Simulation summary

* Si, S substitutional neighboring a Ge substitutional, charge +1, spin 1/2, about C3v symmetry, nucleus: Si with 4 Si at 2.35 to 2.36 Å, 3.65 Å from the atom with the most spin, mean of 3 alike: hybrid DFT (HSE06) (remark: the isotropic part lacks core polarization) principal ²⁹Si hyperfine value (smallest in size) -23.2 MHz, principal ²⁹Si hyperfine value (middle in size) -25.1 MHz, principal ²⁹Si hyperfine value (largest in size) -29.4 MHz
* beta-Si3N4 (space group P63/m), Ti dopant on a Si site neighboring an Al dopant on a Si site, charge 0, spin 1/2, about C1 symmetry, nucleus: Si with 4 N at 1.72 to 1.77 Å, 1.77 Å from the atom with the most spin, the lower in isotropic coupling's size of 2 such: hybrid DFT (HSE06) (remark: the isotropic part lacks core polarization) principal ²⁹Si hyperfine value (smallest in size) 24.5 MHz, principal ²⁹Si hyperfine value (middle in size) 24.6 MHz, principal ²⁹Si hyperfine value (largest in size) 25.2 MHz